DFT results

formula; functional; theoretical E_g (direct) [eV]
alpha-Li2O; PBEsol; 5.353